Calculated properties

With transition-state theory with Eckart tunneling on ωB97M-V//ωB97X-D3(BJ), we obtain for the gas-phase protolysis Nb(OH)2Cl3 + H2O → Nb(OH)3Cl2 + HCl (remark: this method missed its lab check on rates) a log10 of the rate constant in cm³ molecule⁻¹ s⁻¹ (100 °C, high-pressure limit) of -14.2, a log10 of the rate constant in cm³ molecule⁻¹ s⁻¹ (200 °C, high-pressure limit) of -14.0, a log10 of the rate constant in cm³ molecule⁻¹ s⁻¹ (300 °C, high-pressure limit) of -13.8 and a log10 of the rate constant in cm³ molecule⁻¹ s⁻¹ (400 °C, high-pressure limit) of -13.6.
With TASK, we obtain for an O vacancy with added 2 H near the interface of amorphous Al2O3 on β-Ga2O3(-201) (3.3 Å into the β-Ga2O3 from interface 1) (remark: one site in one model; one charge is only metastable; includes a wider rearrangement of the stack; its depth differs with its charge; the same calculation in HSE06 missed its lab check) a transition level above valence band of β-Ga2O3 (+2/+1) of 4.86 eV.
Calculations on gaseous PtCp2 (name: bis(cyclopentadienyl)platinum) with binary-encounter-Bethe (BEB) theory on G0W0 levels//ωB97X-D3(BJ) (remark: not checked against measurements) yield a total electron-impact ionization cross section at 50 eV of 32.2 Å², a total electron-impact ionization cross section at 70 eV of 33.5 Å², a total electron-impact ionization cross section at 100 eV of 32.2 Å², a total electron-impact ionization cross section at 200 eV of 25.2 Å², a total electron-impact ionization cross section at 500 eV of 14.7 Å² and a total electron-impact ionization cross section at 1000 eV of 8.90 Å².
Calculations on the aqueous cleavage of the Mo-O bond of MoO2(OH)-OMoO2OH (a cluster model of MoO3) by HF2⁻ (no further explicit waters, etchant at 1 mol/L, an alternative to the lowest path found, a path on which the metal first binds the new group) with PBE0-D3(BJ)/SMD//B3LYP-D4 (remark: this method missed its lab check; the metal has fewer neighbors than in many solids, so may react far more easily than its film; the metal may hold too few waters; with so few waters the barrier may be far off; ωB97M-V's barriers on metals are below measured ones; forms with a further bridge, which can be much lower, were left out) yield a Gibbs energy barrier at 25 °C (largest rise from the reactants or any minimum reached first) of 27.3 kJ/mol.
Calculations on a Zn atom (bonded to 4 O; 2.81 Å from the defect) at an O vacancy with one H 4.2 Å away (charge +1; as H on metal; the missing O was bonded to 3 In and 1 Zn; the metals nearest to the vacant site are In at 2.0 Å, In at 2.3 Å, In at 2.5 Å, Zn at 2.6 Å and Zn at 2.6 Å) in amorphous In-Zn-O with In:Zn = 1:1 with HSE06 on r2SCAN geometries (remark: such values missed their lab check; a learned potential made the glass) yield a quadrupole coupling C_Q of ⁶⁷Zn of -21.4 MHz.
Calculations on a C atom (in C6H18HfN3; bonded to 3 H and N; one of 6 alike) of the adsorbed product of the step N-H* + Hf(NMe2)4 → N-Hf(NMe2)3* + HNMe2 on θ-TaN(0001), with a full layer of NH in the places of the next N (at a coverage of 1.12/nm²) with PBEsol ΔSCF on r2SCAN+rVV10 geometries (remark: its lab check passed, but had no case like this; an idealized termination; the program warned about the relaxation's electronic state; the slab is probably too thin, so it may be 0.4 eV off; the product may have lower forms; the hole is probably overscreened in this small cell) yield a core-level C 1s binding energy (from the Fermi level, calibrated to one measured line) of 285.62 eV.
Calculations on the reaction GeH4(g) + H* → GeH3* + H2(g) (exchange with a surface group; the molecule's Ge atom gives one of its own H atoms to the leaving group, and takes the surface's) at a surface Sn atom next to Ge on H-covered Ge(001)-2×1 (2.56 nm² surface cell) with rev-vdW-DF2//r2SCAN+rVV10 (remark: not checked against measurements; the path's product lies well above the lowest) yield a reverse barrier (from the adsorbed products) of 1.43 eV.
Calculations on a Zn atom (bonded to 4 O; 3.90 Å from the defect) at an O vacancy (charge +2; the missing O was bonded to 1 In and 2 Zn; nearest metals Zn at 2.0 Å, In at 2.2 Å, Zn at 2.4 Å, Ga at 2.7 Å and Ga at 2.7 Å) in amorphous-phase InGaZnO4 with r2SCAN (remark: such values missed their lab check; a learned potential made the glass; the sign means little, as η is near 1) yield a quadrupole coupling C_Q of ⁶⁷Zn of 21.9 MHz and a field-gradient asymmetry η of 0.99.
Calculations on gaseous YCp2Br (name: bromobis(cyclopentadienyl)yttrium) with ωB97M-V without VV10//ωB97X-D3(BJ) (remark: not checked against measurements) yield a mean static electronic polarizability of 23.7 Å³.
Calculations on aqueous-phase Ge–Si bond scission by HF + H3O⁺ in the SiGe model cluster GeH2(OH)-SiH3 (associative mechanism, not the lowest pathway located, 3 additional explicit waters, preformed etchant complex at 1 mol/L) with r2SCAN-D4/SMD//B3LYP-D4 (remark: this method missed its lab check; ωB97M-V's barriers for Ge and SiGe are far above those from measured etch rates) yield a Gibbs energy barrier at 25 °C (largest rise from the reactants or any minimum reached first) of 165.1 kJ/mol.
Calculations on the reactant complex (RC) of the protolysis RuF5(g) + CH3CH2OH(g) → Ru(CH3CH2O)F4(g) + HF(g) (quartet state) with ωB97X-D3(BJ) yield a H-F distance (bond that the reaction forms) of 2.51 Å and a H-F Mayer bond order (bond that the reaction forms) of 0.00.
With r2SCAN with half a core hole, we obtain for an O atom (neighbours Zn at 1.97 Å (which has 4 O), In at 2.15 Å (4 O), In at 2.22 Å (6 O), In at 2.34 Å (6 O); 2.69 Å from the defect) at an O vacancy (charge +2; the missing O was bonded to 3 In; nearest metals In at 2.0 Å, In at 2.5 Å, In at 3.4 Å, In at 3.5 Å and In at 3.7 Å) in amorphous In-Zn-O with In:Zn = 2:1 (broadening = 1 eV, energy calibrated to expt. ZnO peak) (remark: not checked against measurements; a learned potential made the glass) a peak cross-section of the O K-edge absorption (1st of 2 peaks) of 1.20 Mb and a peak cross-section of the O K-edge absorption (2nd of 2 peaks) of 0.74 Mb.
Calculations on Fe migration by the vacancy mechanism in IrSi (Pnma) (on Ir's site, paired with a vacancy of Ir, axes b < a < c) with RPBE on r2SCAN geometries (remark: not checked against measurements) yield a solute-vacancy binding energy (positive if they attract) of 0.00 eV.
Calculations on interstitial Co in amorphous Zn2SiO4 (ground-state site in each structural model, averaged over models) with PBEsol on r2SCAN geometries (remark: not checked against measurements; a learned potential made the glass) yield a transition level above valence band (+3/+2) of 0.19 eV.
With r2SCAN+rVV10, we obtain for the etch step (*Ge)2SiCl2 → the surface without it + SiCl2(g) (SiCl2 leaving; once the site has reacted with 1 HCl) on Si0.5Ge0.5(100)(2×1) with two Cl per dimer (one on each atom) (at the Si that starts bonded to Cl at 2.05, Cl at 2.07, Ge at 2.40 and Ge at 2.41 Å, whose 2.41 Å bond breaks, whose 2.40 Å bond breaks, 1.22 nm² cell) (remark: includes the strain of a crowded layer; one random arrangement of the alloy) a zero-point correction to the reaction energy (to the separated products) of -0.08 eV.
Calculations on the band of the antisymmetric C-H stretch of CH3 bonded to Ga (4 modes per cell) at the reacting site after the step O-SiMe3* + GaMe3 → O-GaMe2* + SiMe4 (earlier: SiMe3(NMe2) binds at O-H and loses NMe2 as HNMe2) on (101)-oriented alpha-cristobalite SiO2 with 4.9 Q3 Si-OH surface sites per nm² (cell area 1.6 nm²) with rev-vdW-DF2 (remark: such values missed their lab check in r2SCAN+rVV10; the product may have lower forms) yield a harmonic wavenumber (intensity-weighted mean) of 3035 cm-1.
With r2SCAN on HSE06 geometries, we obtain for In on Hf's site in HfO2 (Pca21) (charge 0, spin 1/2, about C1 symmetry) (remark: a lower, rearranged state exists; the electron may be partly the host's own) a net spin on all the Hf atoms of -0.04 electrons, a net spin on all the In atoms of 0.00 electrons and a net spin on all the O atoms of 1.04 electrons.
Calculations on copper replacing gallium (Cu_Ga) in zinc-blende gallium antimonide (F-43m) (M_tot = 1 μ_B at q = -1, M_tot = 0 μ_B at q = -2) with HISS (remark: depends on the cell's size; such barriers missed their lab check, and real ones can be far lower) yield a Marcus capture barrier (hole capture at charge -2) of 0.23 eV.
With RPBE-D3//r2SCAN+rVV10, we obtain for SiHMe3 adsorbed on fluorinated rutile SnO2(110), with 4.7 terminal F and 4.7 bridging F per nm² (coverage 0.78 per nm², reacted: split into SiC2H6 (on F) and CH4 (unbound), 1 Si-H and 1 Si-C bonds opened and 1 C-H bond formed) (remark: not checked against measurements; electrons probably enter the slab's conduction band, so it's sensitive to the cell and method; depends on the slab's thickness; other products may be lower) a reactive adsorption energy from the gas (negative if exothermic) of -3.22 eV.
Calculations on extra H atom at an interstitial site near the amorphous La2O3/amorphous HfO2 interface (host a-HfO2, depth from interface 1: 2.6 Å, bonded neighbors: 1 O at q = +1, 1 Hf and 2 La at q = -1) with r2SCAN (remark: one site in one model; shallow levels aren't counted; its depth differs with its charge) yield a stable charge with the Fermi level at the VBM of amorphous La2O3 of 1 e and a stable charge with the Fermi level at the CBM of amorphous La2O3 of -1 e.
With ωB97M-V//ωB97X-D3(BJ), we obtain for the homogeneous gas reaction in which MoO2Br2 and GeH4 swap ligands to yield MoH(O)2Br and GeH3Br a Eckart tunneling factor at the highest transition state (100 °C) of 1, a Eckart tunneling factor at the highest transition state (200 °C) of 1, a Eckart tunneling factor at the highest transition state (300 °C) of 1 and a Eckart tunneling factor at the highest transition state (400 °C) of 1.
With PBE0-D3(BJ)/SMD//B3LYP-D4, we obtain for neutral aqueous hydrolysis of Y(OH)F(H2O)–OY(OH)2(H2O) (a cluster mimicking Y2O3) at the Y–O bond (microsolvated by 3 additional waters, hydrolysis in pure water) (remark: this method missed its lab check; the metal has fewer neighbors than in many solids, so may react far more easily than its film; the metal may hold too few waters; ωB97M-V's barriers on metals are below measured ones; forms with a further bridge, which can be much lower, were left out) a Gibbs energy barrier at 25 °C (largest rise from the reactants or any minimum reached first) of 33.5 kJ/mol and a log10 of the Eyring rate per bond in s⁻¹ (25 °C, in pure water) of 6.9.
With harmonic transition-state theory on r2SCAN+rVV10//rev-vdW-DF2, we obtain for the surface step HfBr* + H* → Hf* + HBr* on the Hf/N-terminated HfN(100) surface (remark: the same calculation in rev-vdW-DF2 missed its lab check on barriers; freeing the products takes more than this barrier; probably too high; only an estimate, as no saddle converged; a reactant or product has no intact minimum) a log10 of the forward rate constant in s⁻¹ (200 °C, per site at unit coverages) of -24.4, a log10 of the forward rate constant in s⁻¹ (300 °C, per site at unit coverages) of -17.5 and a log10 of the forward rate constant in s⁻¹ (400 °C, per site at unit coverages) of -12.7.
With PBEsol on r2SCAN+rVV10 geometries, we obtain for rocksalt CaO with 1 Ca replaced by Ba in a supercell of 16 formula units (Im3̄m at zero stress, pc axes ordered a ≤ b ≤ c) (remark: not checked against measurements) a mean Born effective charge of Ca along a of 2.36 e, a mean Born effective charge of Ca along b of 2.36 e, a mean Born effective charge of Ca along c of 2.36 e, a mean Born effective charge of Ba along a of 2.79 e, a mean Born effective charge of Ba along b of 2.79 e and a mean Born effective charge of Ba along c of 2.79 e.